Simulation summary

zinc-blende Al0.75Sc0.25N doped with 12.5% Zn on the cation sublattice and compensated by 4.17% vacancies on the N sublattice, stress-free, one quasi-random Al30Sc12Zn6N46 cell / LDA (remark: not checked against measurements) / unit-cell dimension a: 4.490 angstrom
a Si dangling bond (backed by three C) with added H near the interface of SiO2 on 4H-SiC(1-100), 0.3 Å into the 4H-SiC from interface 1 / HISS (remark: one site in one model; a lower structure may be missing; the same calculation in HSE06 missed its lab check) / Eb(H) at constant q = 0 (vs. free H atom, Eb > 0 means bound): 3.92 eV / energy released on capture of an isolated hydrogen atom from vacuum (EF − EV = 0 in 4H-SiC): 2.06 eV / energy cost of removing the bound H as a free atom with EF at mid-gap of 4H-SiC: 3.90 eV / binding energy with respect to free atomic hydrogen for a Fermi level at the 4H-SiC conduction-band edge (positive means favourable): 3.69 eV
(-111)-oriented monoclinic HfO2 after surface hydroxylation (2.3 × 10¹⁴ terminal and 2.3 × 10¹⁴ bridging OH groups/cm²), O atom (bonded to C, and to Hf of the surface) of intact adsorbed MeCHO, coverage 0.76 per nm² / r²SCAN on r²SCAN+rVV10 geometries (remark: a bond of the surface opens) / ground-state Bader charge of O: -1.25 e / Bader charge on O in the core-hole state, including the charge of the hole: -0.72 e / core-hole-induced increase in the adsorbate's Bader electron count (overestimates CT): 0.34
a-InGaZnO4 at a low density of 4.75 g/cm³, O vacancy (charge +1; the missing O was bonded to 3 In; nearest metals In at 2.0 Å, In at 2.3 Å, In at 2.4 Å, Ga at 3.3 Å and Ga at 3.7 Å) / HSE06 on r²SCAN geometries (remark: not checked against measurements; a learned potential made the glass; this form is never the stable one in HSE06) / rms width of the whole ESR spectrum from In, Ga and H hyperfine coupling: 427.3 mT / second-moment width √M2 of the full In, Ga and H ESR hyperfine envelope omitting the nucleus with the largest share of M2: 58.4 mT / spin-density participation ratio normalised to a cell of about 170 atoms: 0.041